DFT results

formula  space group  case  functional  result
GdAl2Si2  P-3m1  (11-20) surface, 8.3 Å film  PBEsol  average nearest-neighbor distance 2.566 Å; vertical distance between the film's topmost and bottommost nuclei 6.575 Å; shortest nearest-neighbor distance 2.473 Å
NbTa₂TiC₄  I4̄m2  (100)-oriented surface, 4.4 Å film  r²SCAN  average nearest-neighbor distance 2.132 Å; vertical distance between the film's topmost and bottommost nuclei 2.344 Å; shortest nearest-neighbor distance 2.084 Å
AlTa₂  I4₁/amd  Ti(Ta) defect (next to 6 Al and 6 Ta), 1 in 16  PBEsol  substitutional energy -0.4 eV
SnZrS₄  Cm  two-dimensional crystal, 4 layers  r2SCAN+D3(BJ)  EA 6.3 eV